DFT results

Formula & Space group & System & Method & Remark & Result \\
\hline
tetragonal Sc2InN3 & #139 & (110) surface, 6.8 Å film & LDA & doubtful: it includes the strain energy of another functional's geometry & γ_surf 1.3 J m⁻² \\
MnBiSe2I & C2/m & - & PBE & - & net magnetic moment μ 1.0 μ_B/atom \\
monoclinic GeSi5N8 & #6 & neutral germanium antisite on the silicon site (site 2 of 5), 28-atom cell, from the pure elements & PBEsol & doubtful: it includes the strain energy of another functional's geometry & E_form 2.6 eV \\
tetragonal Li4Ti2SiGeO10 & #115 & - & MACE-MPA-0 (machine-learned potential) & - & formation enthalpy -2.7 eV per atom \\